First-principles data

O8 Si1 Ti3 (P3m1, No. 156) was studied in rigid-ion Morse (force field) (remark: doubtful: the cell and its end members may not have kept one structure), where its mixing energy relative to SiO₂ and TiO₂ in the P63/mmc structure equals 21.09 meV/atom.